Q: What does r2SCAN+rVV10 give for h-BN in P63/mmc?
A: The average net Bader charge per B atom is 2.31 e and the average net Bader charge per N atom is -2.31 e.

Task: estimate the r2SCAN+rVV10 result for C38H18O12S2 in #2.
Answer: average net Bader charge per C atom 0.17 e, average net Bader charge per H atom 0.12 e, average net Bader charge per O atom -1.28 e and average net Bader charge per S atom 3.27 e

Q: What does r2SCAN give for Ca3MgSc3Se8 in #166?
A: The average net Bader charge per Ca atom is 1.47 e, the average net Bader charge per Mg atom is 1.68 e, the average net Bader charge per Sc atom is 1.77 e and the average net Bader charge per Se atom is -1.43 e.

Task: estimate the r2SCAN result for LuRh4B4 in #137.
Answer: average net Bader charge per Lu atom 1.84 e, average net Bader charge per Rh atom -0.36 e and average net Bader charge per B atom -0.10 e

Q: What does r2SCAN+U+rVV10 give for CsTlFe2Cl8 in C2/m?
A: The average net Bader charge per Cs atom is 0.90 e, the average net Bader charge per Tl atom is 0.81 e, the average net Bader charge per Fe atom is 1.61 e and the average net Bader charge per Cl atom is -0.62 e.

Q: What does r2SCAN give for Nb6IrAu in #200?
A: The average net Bader charge per Nb atom is 0.67 e, the average net Bader charge per Ir atom is -2.20 e and the average net Bader charge per Au atom is -1.85 e.

Q: What does r2SCAN+rVV10 give for NiGa2Te4 in P1?
A: The average net Bader charge per Ni atom is 0.31 e, the average net Bader charge per Ga atom is 0.65 e and the average net Bader charge per Te atom is -0.40 e.

Task: estimate the r2SCAN result for RhIr5 in Cmmm.
Answer: average net Bader charge per Rh atom 0.13 e and average net Bader charge per Ir atom -0.03 e

Task: estimate the r2SCAN result for Ca2NiIr3As4 in P-4m2.
Answer: average net Bader charge per Ca atom 1.43 e, average net Bader charge per Ni atom 0.07 e, average net Bader charge per Ir atom -0.79 e and average net Bader charge per As atom -0.14 e

Q: What does r2SCAN give for CuAuGa2 in #44?
A: The average net Bader charge per Cu atom is -0.07 e, the average net Bader charge per Au atom is -0.71 e and the average net Bader charge per Ga atom is 0.39 e.

Q: What does r2SCAN give for Ba3Pd7Ga2 in #166?
A: The average net Bader charge per Ba atom is 1.20 e, the average net Bader charge per Pd atom is -0.63 e and the average net Bader charge per Ga atom is 0.41 e.

Q: What does r2SCAN+U give for RbKNpO4 in I4mm?
A: The average net Bader charge per Rb atom is 0.86 e, the average net Bader charge per K atom is 0.87 e, the average net Bader charge per Np atom is 2.81 e and the average net Bader charge per O atom is -1.13 e.

Task: estimate the r2SCAN result for MgNbNi2 in #225.
Answer: average net Bader charge per Mg atom 1.57 e, average net Bader charge per Nb atom 0.90 e and average net Bader charge per Ni atom -1.24 e

Task: estimate the r2SCAN+U result for cubic BaFeO3 in #221.
Answer: average net Bader charge per Ba atom 1.59 e, average net Bader charge per Fe atom 1.93 e and average net Bader charge per O atom -1.17 e

Task: estimate the r2SCAN result for NdIr4B4 in #86.
Answer: average net Bader charge per Nd atom 1.76 e, average net Bader charge per Ir atom -0.59 e and average net Bader charge per B atom 0.15 e

Task: estimate the r2SCAN+rVV10 result for AgBi2SnS5 in #36.
Answer: average net Bader charge per Ag atom 0.45 e, average net Bader charge per Bi atom 1.32 e, average net Bader charge per Sn atom 1.32 e and average net Bader charge per S atom -0.88 e

Q: What does r2SCAN give for La2Au4GeSi3 in P-4m2?
A: The average net Bader charge per La atom is 1.64 e, the average net Bader charge per Au atom is -1.10 e, the average net Bader charge per Ge atom is 0.14 e and the average net Bader charge per Si atom is 0.33 e.

Q: What does r2SCAN give for V2Pd8Zn in C2/m?
A: The average net Bader charge per V atom is 1.22 e, the average net Bader charge per Pd atom is -0.37 e and the average net Bader charge per Zn atom is 0.53 e.

Q: What does r2SCAN give for Ta4W3Mn in #123?
A: The average net Bader charge per Ta atom is 0.70 e, the average net Bader charge per W atom is -0.72 e and the average net Bader charge per Mn atom is -0.64 e.

Q: What does r2SCAN+U give for KCo(HCO2)3 in C2/c?
A: The average net Bader charge per K atom is 0.89 e, the average net Bader charge per Co atom is 1.49 e, the average net Bader charge per H atom is 0.04 e, the average net Bader charge per C atom is 1.73 e and the average net Bader charge per O atom is -1.28 e.

Task: estimate the r2SCAN+rVV10 result for ordered SrSe0.5S0.5 in #166.
Answer: average net Bader charge per Sr atom 1.51 e, average net Bader charge per Se atom -1.50 e and average net Bader charge per S atom -1.53 e

Q: What does r2SCAN give for La2Ru2GaSn in #8?
A: The average net Bader charge per La atom is 1.26 e, the average net Bader charge per Ru atom is -0.97 e, the average net Bader charge per Ga atom is -0.19 e and the average net Bader charge per Sn atom is -0.38 e.

Q: What does r2SCAN give for Ca3AlSi3 in #12?
A: The average net Bader charge per Ca atom is 1.33 e, the average net Bader charge per Al atom is 1.40 e and the average net Bader charge per Si atom is -1.80 e.

Task: estimate the r2SCAN result for Nb4Co4Si7 in #139.
Answer: average net Bader charge per Nb atom 1.01 e, average net Bader charge per Co atom -0.71 e and average net Bader charge per Si atom -0.17 e

Task: estimate the r2SCAN result for SrNi9Zn4 in #140.
Answer: average net Bader charge per Sr atom 1.40 e, average net Bader charge per Ni atom -0.23 e and average net Bader charge per Zn atom 0.17 e

Task: estimate the r2SCAN result for Sc3CoIn3Ge2 in #189.
Answer: average net Bader charge per Sc atom 1.50 e, average net Bader charge per Co atom -0.97 e, average net Bader charge per In atom -0.15 e and average net Bader charge per Ge atom -1.54 e

Task: estimate the r2SCAN result for Ca2AgAu3 in Cm.
Answer: average net Bader charge per Ca atom 1.45 e, average net Bader charge per Ag atom -0.36 e and average net Bader charge per Au atom -0.85 e

Q: What does r2SCAN+U give for CsMgNpF6 in #74?
A: The average net Bader charge per Cs atom is 0.93 e, the average net Bader charge per Mg atom is 1.79 e, the average net Bader charge per Np atom is 2.36 e and the average net Bader charge per F atom is -0.85 e.

Q: What does r2SCAN give for Sr2InAl in P4/mmm?
A: The average net Bader charge per Sr atom is 1.26 e, the average net Bader charge per In atom is -1.24 e and the average net Bader charge per Al atom is -1.28 e.

Q: What does r2SCAN give for YbCd in #221?
A: The average net Bader charge per Yb atom is 1.22 e and the average net Bader charge per Cd atom is -1.22 e.

Q: What does r2SCAN+rVV10 give for C13H18N4O3S in #2?
A: The average net Bader charge per C atom is 0.44 e, the average net Bader charge per H atom is 0.13 e, the average net Bader charge per O atom is -1.21 e, the average net Bader charge per N atom is -1.08 e and the average net Bader charge per S atom is -0.06 e.

Q: What does r2SCAN give for BaLu2S4 in #62?
A: The average net Bader charge per Ba atom is 1.48 e, the average net Bader charge per Lu atom is 2.01 e and the average net Bader charge per S atom is -1.37 e.